compound & space group & system & method & result \\
\hline
VTiTaO6 & P42nm & - & DFT (PBEsol) & largest spin moment on one atom 1.568 μB \\
Fe$_3$YB$_4$O$_{12}$ & R32, no. 155 & pressure: 16 GPa & r2SCAN meta-GGA & largest spin moment on one atom 4.184 μB \\
MnSr$_3$N$_3$ & P6$_3$/m, no. 176 & -0.5% biaxial strain parallel to (0001) & HSE06 hybrid DFT & largest spin moment on one atom 1.857 μB \\
VCrRbCl$_6$ & P$\bar{3}$1c, no. 163 & +1.5% biaxial strain parallel to (0001) & DFT (PBEsol) & largest spin moment on one atom 2.943 μB; energy relative to the unstrained cell 2.037 meV/atom; mean in-plane stress, positive in tension 0.809 GPa \\
AlRuCrHf & F$\bar{4}$3m, no. 216 & +0.8% biaxial strain parallel to (111) & HSE06 hybrid DFT & largest spin moment on one atom 3.405 μB \\
IrNa$_2$F$_6$ & P$\bar{3}$1m, no. 162 & - & r²SCAN+rVV10 & largest spin moment on one atom 0.604 μB \\
Sn$_3$V$_2$Te$_{10}$ & C2/m, no. 12 & - & HSEsol & largest spin moment on one atom 1.945 μB \\
NbFeBiSrO$_6$ & R3, no. 146 & -1.5% biaxial strain parallel to (0001) & mBEEF & largest spin moment on one atom 3.640 μB; energy relative to the unstrained cell 5.165 meV/atom; mean in-plane stress, positive in tension -3.699 GPa \\